{"compound": "NbNiGe", "space_group": "I4/mmm", "system": "(001) surface plane, 12.9 Å thick film", "method": "r2SCAN-L", "work function [eV]": 3.32}